Calculated properties

[HSE06 ΔSCF on r2SCAN+rVV10 geometries] hydroxylated wurtzite ZnO(0001), with 5.6 bridging OH per nm², surface Zn atom (bonded to 4 O; 1.3 Å below the adsorbate-free surface's top heavy atom; one of 3 alike) beside intact adsorbed SiHCl3, coverage 0.92 per nm² (remark: its lab check passed, but had no case like this; the slab has an unscreened polarization field; the slab's own field lowers the top's lines by roughly 0.2 eV against the substrate's; its calibration, in a metal, may not carry over; at best metastable, as a reacted form is lower; a bond of the surface opens): Zn 2p3/2 core ionization energy (relative to the vacuum level of the surface with no adsorbate, calibrated using one experimental peak) = 1024.77 eV